The (100) facet of MnNi3 (space group I4/mmm, #139) (5.3 Å film) was studied in DFT-r2SCAN, where its surface energy equals 2.41 J/m2.
Bi(Te) in ordered MoS0.5SeTe0.5 (space group P3m1, #156) (1 in 4) was studied in r²SCAN+rVV10 (remark: doubtful: the moment doesn't fit the electron count, so bands are partly filled on this k-mesh), where its computed energy gap between occupied and unoccupied states equals 0.000 eV.
The (11-20) facet of Zr2GaC (space group R3m, #160) (6.6 Å film) was studied in r²SCAN+SOC, where its computed electronic band gap equals 0.00 eV.
Within DFT-PBEsol, a neutral P-on-Fe antisite in SrFe2P4 (space group I4/mmm) (28-atom cell, from the pure elements) is found to have a defect formation enthalpy ΔH_f of 2.92 eV.
Within DFT-PBEsol, a neutral B vacancy (site 2 of 5) in InB5P3As3 (space group Cm) (36-atom cell, from the pure elements) is found to have a defect formation enthalpy ΔH_f of -0.10 eV.
Within DFT-r2SCAN, V(Co)^× in ScCo2C (space group P6_222, #180) (36-atom cell) is found to have a density of states within about 0.4 eV of the Fermi energy of 0.731 states/eV per atom.
The (001) facet of zirconium fluoride (space group P2_1/c, #14) (3.8 Å film) was studied in WC, where its electron affinity equals 5.17 eV.
Within HISS+SOC, the (100) facet of distorted perovskite strontium hafnium sulfide (14.1 Å film) is found to have a valence band maximum below the vacuum level of 7.09 eV.
Y3Sc3AsS5 (space group Cm, #8) was studied in DFT-r2SCAN, where its computed electronic band gap equals 0.00 eV.
The (001) facet of Ti2IrRh (space group Cmcm, #63) (4.3 Å film) was studied in BEEF-vdW, where its WF equals 4.45 eV.
Within DFT-PBEsol, Ba4TiCoO8 (space group Cmmm, #65) is found to have a theoretical density of 6.459 g/cm³, an average distance from each atom to its closest neighbor of 2.153 Å, an a-axis lattice constant of 5.543 Å, a cell parameter along the b axis of 13.13 Å, a c of 5.538 Å and an average nearest-neighbor distance around Ba (CN = 9) of 2.744 Å.
Within DFT-HSE06, the (11-20) surface of Cd3Zn2SSe4 (space group R3m) (6.2 Å film) is found to have an electron affinity of 3.72 eV.